We ran r²SCAN+rVV10 on STa₃ (space group P4/nmm) (treated as non-magnetic) and found that its enthalpy of formation is -0.53 eV per atom.

We ran DFT (r2SCAN) on BaN₂Ti(001) (space group Pbca) (remark: on (001), next to Ti) and found that its DFT-r2SCAN transition-state energy for bond cleavage in H₂ is -0.42 eV.

We ran hybrid DFT (HSE06) on CaTa2O6 (space group Pmc21) and found that its computed Eg is 4.56 eV. Experimentally, CaTa2O6 (phase not stated) has a band gap of 4.0 eV.

We ran DFT (r2SCAN) on Re3Ge7 (space group Cmcm) and found that its K0 is 165 GPa.

We ran hybrid DFT (HSE06) on MgZnSi2As4 (space group I-4) and found that its computed Eg is 1.79 eV.

When LiSr5Ag5Mn(AsO4)6 (space group P1) is calculated with DFT (r2SCAN), the K0 is 68 GPa.

When NaCa3Hf4N8 (space group R-3m) is calculated with DFT (r2SCAN), the ρ is 7.77 g/cc, the energy above the convex hull of competing phases is 65 meV atom⁻¹, the cohesive energy of the solid is 6.06 eV per atom and the electronic DOS g(EF) is 0.30 per eV per atom.

When AlCd₂Ti₃ (space group P4mm) is calculated with DFT (r2SCAN) (remark: the magnetic order is undecided), the magnetic moment per atom is 0.00 Bohr magnetons per atom.

We ran DFT (r2SCAN) on AlOs₃Sc₂(101̄2) (space group P6₃/mmc) and found that its surface energy per unit area is 2.16 J m⁻².

We ran DFT (r2SCAN) on the (201) surface of Cu6SnWS8 (space group P-4m2) and found that its surface energy per unit area is 0.44 J m⁻².

When B₈FNSc₆ (space group P3m1) is calculated with DFT (r2SCAN), the energy above the convex hull of competing phases is 23 meV atom⁻¹.

When NiPdV₆ (space group Pm3̄) is calculated with DFT (r2SCAN), the ρ is 7.42 g/cc, the energy above the convex hull of competing phases is 15 meV atom⁻¹, the cohesive energy of the solid is 4.75 eV per atom and the electronic DOS g(EF) is 0.94 per eV per atom.

We ran DFT (r2SCAN) on the (101) surface of SrLaAlTiO6 (space group P4mm) and found that its surface energy per unit area is 1.49 J m⁻².

We ran DFT (r2SCAN) on Ni2In-type AlZr₂ and found that its computed Eg is 0.00 eV. Experiment gives AlZr2 (phase not stated) a band gap of 0 eV (metallic, no gap).

When AgIrS₂ (space group R3m) is calculated with DFT (r2SCAN), the ρ is 8.17 g/cc and the cohesive energy of the solid is 4.29 eV per atom.

When AtRb (space group Pm3̄m) is calculated with hybrid DFT (HSE06), the computed min. direct gap is 3.70 eV.